Simulation summary

compound	space group	system	theory	remark	result
surface-fluorinated monoclinic HfO2(001) bearing 7.6 bridging fluorine atoms per square nanometer	-	N atom (bonded to 3 F, and to Hf of the surface) of intact adsorbed NF3, adsorption density 0.95 nm⁻²	HSE06 ΔSCF on r2SCAN+rVV10 geometries	its lab check passed, but had no case like this; one of several forms of this termination; the surface is metastable, as it has a lower form; at best metastable, as a reacted form is lower; less sure, as electrons probably drifted into a level that the hole pulls down	core-level N 1s binding energy (from the vacuum level of the adsorbate-free surface, calibrated to one measured line) 414.10 eV
cubic InP	F-43m	P-P pair (P_{In}–P_{In}), charge -2, C1 symmetry, local vibrational mode: the 2nd highest of 10 found about its light atoms	PBEsol at r2SCAN's lattice	further local modes may be missing	harmonic wavenumber (64-site cell, one k-point) 446 cm-1
InGaZnO4 in the amorphous phase	-	In atom (bonded to 6 O; 3.89 Å from the defect) at an O vacancy holding one H (charge -1; as H on metal; the missing O was bonded to 2 In and 2 Zn; nearest metals Zn at 1.8 Å, Zn at 2.0 Å, In at 2.1 Å, In at 2.6 Å and Zn at 3.8 Å)	r²SCAN	such values missed their lab check, which had only other elements; a learned potential made the glass; it may ionize in a larger cell; metals trap two of the electrons, and in HSE06 such forms are almost never as stable as charge +1	quadrupole coupling C_Q of ¹¹⁵In 285 MHz; field-gradient asymmetry η 0.42
alpha-quartz SiO2	P3221	Sn-Cu pair (Sn_{Si}–Cu_{i}), charge +2, spin 1/2, about C1 symmetry, nucleus: Cu with 4 O at 1.87 to 2.22 Å, part of the defect and with the most spin	PBEsol on HSE06 geometries	not checked against measurements	quadrupole coupling eQVzz/h of ⁶³Cu -51.7 MHz